Computed values

r²SCAN+rVV10 predicts that the (101) face of orthorhombic LaCu3S3 (Pnma, orthorhombic) has a surface energy of 0.82 J/m².
r²SCAN+rVV10 gives the (120) face of monoclinic AcNbO4 (P2_1/c, monoclinic) a surface energy of 0.86 J/m².